## (1 0 1)-oriented AuLiO₂ surface in No. 98
r2SCAN+rVV10 results
surface formation energy: 1.45 J m⁻²

## Cu2Sb in P4/nmm
PBE results
crystallographic density Dx: 8.27 g/cm3
E_hull (compound itself excluded from the hull): 22 meV atom⁻¹
atomization energy per atom: 3.22 eV/atom
Fermi-level density of states: 0.31 per eV per atom
measured: density 8.339 g/cm³

## bismuth uranate in No. 164
r2SCAN results
bulk modulus of elasticity: 161 GPa
G-modulus: 54 GPa
modulus of elasticity in tension: 145 GPa

## InScSb₂O₈ in No. 15
HSE06 results
calculated lowest direct bandgap: 3.96 eV